DFT results

crystal & symmetry & theory & mean free-carrier plasma frequency ω$_{pl}$ [eV] \\
\hline
CuCa & Cmcm, #63 & r2SCAN, from the Fermi surface & 5.00 \\
Fe$_{2}$Sc$_{2}$Ge$_{2}$C & C2/m, #12 & r2SCAN, from the Fermi surface & 2.52 \\
Hf3Mo3SiAs2 & P-62m & r2SCAN, from the Fermi surface & 2.54 \\
YPdGe2 & Immm & r2SCAN, from the Fermi surface & 3.67 \\
AlMg$_{2}$C & P-3m1, #164 & r2SCAN+rVV10, from the Fermi surface & 4.78 \\
Ca$_{5}$Ge$_{3}$ & I4/mcm, #140 & r2SCAN, from the Fermi surface & 0.79 \\
TiNiSi-type LaPtSn & Pnma & r2SCAN, from the Fermi surface & 2.98 \\
Ga$_{3}$Re & Cmmm, #65 & PBE, from the Fermi surface & 1.56 \\
MgCu2-type Rh$_{2}$Ba & - & r2SCAN, from the Fermi surface & 4.03 \\
Ga$_{3}$Nb$_{5}$ & I4/mcm, #140 & r2SCAN, from the Fermi surface & 2.67 \\
Ga$_{8}$CoLu$_{2}$ & P4/mmm, #123 & r2SCAN, from the Fermi surface & 5.21 \\
IrY$_{2}$C$_{2}$ & I4/mmm, #139 & r2SCAN+rVV10, from the Fermi surface & 3.33 \\